Computed values

formula, case, method, remark, quadrupole coupling C_Q of ¹⁷O [MHz], field-gradient asymmetry η
a-InGaZnO4 at a low density of 4.75 g/cm³, "O atom (bonded to 1 In and 3 Ga at 1.92 to 2.51 Å), pristine, quenched model 1", r2SCAN, such values missed their lab check; a learned potential made the glass, 3.50, 0.44